formula; symmetry; system; functional; remark; result
amorphous phase of In-Ga-Zn-O with 1:3:6 cation stoichiometry; -; "O atom (bonded to 1 In, 1 Ga and 1 Zn; to 1 In, 1 Ga and 2 Zn without the defect; 3.40 Å from the defect) at an O vacancy (charge +2; the missing O was bonded to 3 In and 1 Zn; nearest metals Zn at 2.4 Å, In at 2.4 Å, In at 2.5 Å, In at 2.7 Å and In at 2.9 Å)"; r2SCAN; "not checked against measurements; a learned potential made the glass; includes a lasting rearrangement of the glass; without the cell's charged background, about 0.2 eV higher per unit of positive charge; with the core hole its sign may differ"; "initial-state O 1s core-level binding energy shift relative to the O average in the defect-free film 0.12 eV; initial-state O 1s core-level shift (CLS) from the same atom's binding energy in the pristine structure -0.03 eV"
vacant O site near the interface of SiO2 on 4H-SiC (0001) and (000-1); -; 3.5 Å into the amorphous SiO2 from interface 1, the Si face, (0001), of 4H-SiC against SiO2, total charge 0, reaction: Si-Si + a free H atom → Si• + H-Si, or a bridge of H; RPBE; "one path at one site in one model; the start is hardly a minimum; the reactants have a lower arrangement; not checked against measurements"; initial-state energy vs. neutral site plus a gas-phase H atom 0.60 eV
Ti5Si3 (pentatitanium trisilicide); P6_3/mcm; Be substitutional on Si; PBEsol on r²SCAN geometries; not checked against measurements; Be impurity formation energy, referenced to bulk Be and bulk Si 2.15 eV
Al (aluminum); Fm-3m; Hf on a lattice site; RPBE on r²SCAN geometries; not checked against measurements; solution energy of Hf relative to bulk Hf -0.77 eV
otherwise adsorbate-free Ge(001)-(2×1); -; "reaction CH3* → CH2* + H* (decomposition of an adsorbed fragment; the group's H moves to a surface Ge atom that is three or more bonds from its site) at the two atoms of one dimer (Ge-CH3 and Ge-H), cell cross-section 2.56 nm² parallel to the surface"; r²SCAN+rVV10; "not checked against measurements; other bonds change too"; reaction energy, E(products) − E(reactants) 0.92 eV
reaction Al(N(CH3)2)2* → Al(N(CH3)2)* + N(CH3)2* on η2-CuAl(001); -; -; non-spin-polarized r²SCAN+rVV10//rev-vdW-DF2 in VASP; "the same calculation in rev-vdW-DF2 missed its lab check; these minima needn't be the lowest"; "E_a,fwd (from the adjacent pre-TS minimum) 1.435 eV; reverse barrier from the local minimum just after the transition state 0.098 eV"
substitutional nitrogen impurity (N_O) in an amorphous oxide of Ga and Zn in the atomic ratio 1:1; -; -; HSE06; "a learned potential made the glass; not checked against measurements, and a related check on crystals missed"; "standard deviation over sites of the Fermi level at which charge states +1 and -1 have equal formation energy 0.30 eV; width (standard deviation) of the distribution over sites of VBM-referenced (+1/-1) transition levels 0.27 eV"
ordered In0.25Al0.75P; P-43m; Ge substitutional on In, atomically ordered alloy; HSE06; this method missed its lab check on levels; "E_ZPL (hole capture, initial charge 0) 2.15 eV; Franck–Condon relaxation energy on hole trapping by the 0 charge state 0.22 eV; average vibrational quantum for hole capture by a center of charge 0 43 meV; lower bound on the Huang–Rhys factor S for hole capture in charge state 0 5.1; classical activation energy for non-radiative capture of a hole by the defect with charge 0 4.24 eV; PL peak position for radiative hole capture by the 0 charge state 1.93 eV"
amorphous HfO2 between TiN(111) electrodes with 5.2 more O per nm²; -; "O atom (bonded to 2 Hf at 2.06 to 2.33 Å and 3 Ti at 2.22 to 2.36 Å; 1.4 Å outside the electrode's outer plane) in a stack"; r2SCAN; "one small model of the interface; the stack has a lower, rebuilt form"; ground-state atoms-in-molecules (AIM) charge on O -1.43 e
gas-phase abstraction Ru(chd)(CO)3 + Br → Ru(cyclo[CH2CHCHCHCHCH])(CO)3 + HBr; -; chd: 1,3-cyclohexadiene; ωB97X-D3(BJ); -; "reacting C-H bond length in reactant 1 1.10 Å; C-H Mayer BO (reacting bond, reactant 1) 0.94; Hirshfeld charge of Ru in the first reactant 0.28 e; Hirshfeld charge of the reaction-site C atom in the first reactant -0.08 e"
Co (cobalt); P6_3/mmc; under uniaxial strain perpendicular to (0001), in-plane lattice parameters fixed; PBEsol; past the first instability in PBEsol; "magnetic moment per 2-atom cell at 12% tensile strain 3.38 Bohr magnetons; magnetic moment per 2-atom cell at 15% tensile strain 3.43 Bohr magnetons; magnetic moment per 2-atom cell at 18% tensile strain 3.47 Bohr magnetons; magnetic moment per 2-atom cell at 21% tensile strain 3.51 Bohr magnetons; magnetic moment per 2-atom cell at 24% tensile strain 3.55 Bohr magnetons; magnetic moment per 2-atom cell at 27% tensile strain 3.58 Bohr magnetons"
NH2-functionalized reconstructed α-cristobalite SiO2(101) after adsorbing 4.9 HCl per square nanometre; -; simulation cell with a 1.63 nm² cross-section parallel to the surface; r²SCAN+rVV10; "from a provisional projection; the surface is metastable, as it has a lower form"; "ICOHP(Cl-Si), mean for added Cl bonded to 1 Si -8.09 eV; mean Cl-Si bond order (ICOBI) for added Cl bonded to 1 Si 0.89"
an O vacancy near the interface of amorphous HfO2 on amorphous SiO2; -; 1.5 Å into the amorphous SiO2 from interface 1; HISS; "one site in one model; the same calculation in HSE06 missed its lab check"; ε(+2/0) − E_VBM, a-HfO2 4.02 eV
reaction MoO2(acac)2* → MoO2(acac)* + acac* on Mo(110) precovered with 14.3 Zn per nm²; -; 1.75 nm² cell, acac: acetylacetonate; optB88-vdW//rev-vdW-DF2; "the same calculation in rev-vdW-DF2 missed its lab check on clean surfaces' barriers; DFT didn't follow the whole path"; "activation barrier relative to the adsorbed reactant 1.02 eV; E_a,app (from the gas-phase reactant) -0.93 eV"
amorphous phase of In-Ga-Zn-O with 10:1:1 cation stoichiometry; -; "O atom (neighbours In at 2.12 Å (which has 5 O), In at 2.13 Å (6 O), In at 2.22 Å (4 O), In at 2.52 Å (6 O); 3.56 Å from the defect) at an O vacancy holding one H (charge -1; as H on metal; the missing O was bonded to 3 In; nearest metals In at 1.8 Å, In at 2.2 Å, In at 2.2 Å, In at 2.9 Å and In at 3.6 Å)"; LAK ΔSCF on r²SCAN geometries; "not checked against measurements; a learned potential made the glass; it may ionize in a larger cell; metals trap two of the electrons, and in HSE06 such forms are almost never as stable as charge +1; without the cell's charged background, about 0.2 eV higher per unit of positive charge"; oxygen 1s core-level binding energy minus its mean value in the film without defects -0.69 eV
reaction AlH2(N(CH3)2)* → AlH2* + N(CH3)2* on Al/Cu-terminated θ-CuAl2(101); -; -; RPBE//rev-vdW-DF2; -; "activation barrier relative to the adsorbed reactant 0.62 eV; E_a,app (from the gas-phase reactant) -0.42 eV"
TaB2 (tantalum diboride); P6/mmm; La diffusion by exchange with a vacancy, on the Ta sublattice, in a pair with one Ta vacancy; r2SCAN; "not checked against measurements; the ideal crystal is unstable in this method; activation energies built on it missed their lab check"; "migration barrier within the (001) plane 5.86 eV; upper bound on the 3D migration barrier 8.92 eV; peak energy of the highest impurity–vacancy exchange step, measured from the most strongly bound impurity–vacancy pair 3.87 eV"
bare β-Si3N4(10-10); -; Br atom (bonded to H, and to Si of the surface) of intact adsorbed HBr, coverage 0.76 per nm²; HSE06 ΔSCF on r²SCAN+rVV10 geometries; "its lab check passed, but had no case like this; at best metastable, as a reacted form is lower; less sure, as electrons probably drifted into a level that the hole pulls down"; E_B(Br 3d5/2) (adsorbate-free surface E_vac = 0, calibrated to one experimental line) 78.07 eV
aqueous cleavage of the Ge-Si bond of Ge(OH)-Si at a corner of a ten-atom cage cut from silicon and capped with H, as on a (111) face, with Si elsewhere (a cluster model of SiGe) by OH⁻; -; 3 additional explicit H₂O, etchant at 1 mol L⁻¹, alternative pathway (associative) rather than the lowest found; ωB97M-V/C-PCM//B3LYP-D4; "this method missed its lab check; ωB97M-V's barriers for Ge and SiGe are far above those from measured etch rates"; overall free-energy barrier ΔG‡ (25 °C, largest climb from the reactants or any earlier minimum) 96.9 kJ/mol
amorphous phase of In-Ga-Zn-O with 2:1:1 cation stoichiometry; -; pristine; LAK on r²SCAN geometries; "such values missed their lab check, which had only other elements; a learned potential made the glass"; "¹¹⁵In ⟨abs(C_Q)⟩ (mean over 8 quenched cells) 195 MHz; average magnitude of the ¹¹⁵In quadrupole coupling constant C_Q, lowest of 8 melt-quenched structures 181 MHz; largest site-averaged ¹¹⁵In C_Q magnitude among 8 quenched models 207 MHz; 1σ scatter of the mean absolute C_Q = e²qQ/h of ¹¹⁵In over 8 quenched samples 9 MHz"
monoclinic HfO2; P21/c; Zr on Hf's site next to interstitial O, charge -1, spin 1/2, about C1 symmetry, nucleus: Zr with 8 O at 2.06 to 2.38 Å, part of the defect, 2.35 Å from the atom with the most spin; PBEsol on HSE06 geometries; this charge is never the stable one; "⁹¹Zr quadrupole coupling constant C_Q -33.4 MHz; net unpaired spin inside the atomic Voronoi polyhedron -0.003 electrons"
intermediate of the gas-phase ligand exchange TiHCpCl2 + BH3 → TiH2CpCl + BH2Cl; -; spin multiplicity 1, containing both the breaking and the forming bonds; ωB97X-D3(BJ); -; "distance between the B and Cl atoms that become bonded in the reaction 1.91 Å; boron-chlorine bond order from Mayer analysis for the bond that the reaction forms 0.81"
F_O in a-InGaZnO4 (cooling rate 3 K/ps); -; at an O site with original Ga–O bond lengths of 1.89, 1.89 and 1.92 Å; HSE06 (relaxed in HSE06); "a learned potential made the glass; not checked against measurements; one site in one model; includes a lasting rearrangement of the glass"; Fermi level, counted upwards from the conduction band minimum, at which the ion takes two electrons and parts into a neutral O vacancy and a distant ion (charge +1) 0.92 eV
zinc-blende GaAs; F-43m; Pd on Ga's site, charge -1, spin 1, about C3v symmetry, nucleus: As with 3 Ga at 2.41 Å and 1 Pd at 2.46 Å, 2.46 Å from the atom with the most spin; PBEsol on HSE06 geometries; "the ground state is unsure; sensitive to the k-mesh; rough, as it's sensitive to the k-mesh; the isotropic part lacks core polarization; in a test radical the isotropic part was over 25% off the all-electron value"; "A_iso(⁷⁵As) -13.7 MHz; ⁷⁵As anisotropic HFCC (A∥ − A_iso)/2 -2.43 MHz"
gas-phase reaction InMe3 + HF → InMe2F + CH4; -; -; transition-state theory on ωB97M(2)//PBE0-D3(BJ); "not checked against measurements; the barrier from the reactants' complex may be much higher"; "base-10 logarithm of the per-molecule reaction rate in s⁻¹ at 200 °C and p(co-reactant) = 100 Pa 2.3; base-10 logarithm of the per-molecule reaction rate in s⁻¹ at 300 °C and p(co-reactant) = 100 Pa 2.4; base-10 logarithm of the per-molecule reaction rate in s⁻¹ at 400 °C and p(co-reactant) = 100 Pa 2.5"
tetragonal (P42/nmc) ZrO2 with La on 6.25% of the cation sites and Nb on 6.25% of the cation sites; -; clamped to the polar phase's (001) plane at -2% biaxial strain, in its own lowest orientation, one quasi-random Zr28La2Nb2O64 cell; HSE06 on r²SCAN+rVV10 geometries; not checked against measurements; "highest occupied level relative to that of the polar Pca2_1 film, aligned at the anions -0.12 eV; lowest unoccupied level relative to that of the polar Pca21 film, aligned at the anions 0.04 eV"
SiC (silicon carbide); F-43m; V on Si's site at the C core of the 90° Shockley partial, Burgers vector 1/6⟨112⟩, line along ⟨110⟩, glide plane (111), core structure: glide set, with the double-period reconstruction, one defect per 12.3 Å of line; HSE06 on r²SCAN geometries; the same calculation in r2SCAN missed its lab check in Si; "segregation energy from the bulk (charge state +1) to the dislocation core (charge state 0), Fermi level at mid-gap, sign chosen so that positive means attraction 0.84 eV; binding energy to the dislocation in charge state +1 (positive = attractive) 0.51 eV; binding energy to the dislocation in charge state 0 (positive = attractive) 0.89 eV"
the reaction Rh(C2H4)2(Cp)* → Rh(C2H4)2* + (Cp)* on Rh(211) precovered with 7.9 NH per nm²; -; 1.78 nm² cell; harmonic transition-state theory on rev-vdW-DF2; "this method missed its lab check on clean surfaces' barriers; any barrier to entering the layer is left out; may be too fast, as any rise to the separated fragments isn't counted"; decadic logarithm of the reactive sticking coefficient at 300 °C in the absence of blocking by the layer -7.7
zircon (ZrSiO4); -; F-P pair (F_{O}–P_{Si}), charge +1, spin 1/2, about Cs symmetry, nucleus: Zr with 7 O at 2.11 to 2.27 Å and 1 F at 2.23 Å, 3.53 Å from the atom with the most spin; HSE06; "this charge is never the stable one; the isotropic part is numerically unsure by about 3 MHz; the isotropic part lacks core polarization"; a_iso(⁹¹Zr) -9.78 MHz
amorphous oxide of In and Zn in the atomic ratio 5:1; -; O atom (bonded to 4 In at 2.18 to 2.29 Å), defect-free, melt-quenched sample 5; r²SCAN with semicore states; "such values missed their lab check; a learned potential made the glass; the sign means little, as η is near 1"; ¹⁷O QCC (C_Q) -2.09 MHz
Pd in place of one Si atom 0.4 Å below the Sc-terminated ScSi(010) surface; -; axes c < a < b; r²SCAN+rVV10 on rescaled rev-vdW-DF2 geometries; "the same calculation in rev-vdW-DF2 missed its lab check on pure metals; reference state: run without spin, though it may be magnetic"; segregation energy relative to the equivalent site 5.4 Å below the surface (negative if this site is favored) -0.21 eV
clean Si(001)-2×1, calculated in a cell of four dimers; -; neutral Pb atom on Si's site, 1.18 nm² cell; rev-vdW-DF2//r²SCAN+rVV10; r2SCAN+rVV10 missed its lab check; "surface-layer segregation energy, referenced to the ninth layer, negative if favourable -1.82 eV; segregation energy from the ninth to the second atomic layer, negative if favourable -0.62 eV; segregation energy from layer 9 to layer 3 (between dimer rows), negative if favorable -0.43 eV; segregation energy from layer 9 to layer 3 (beneath a dimer row), negative if favorable -0.27 eV; ΔE_seg (L9 → L4, trough site between dimer rows), <0 favourable -0.28 eV; E(layer 4, under a dimer row) − E(layer 9) 0.06 eV"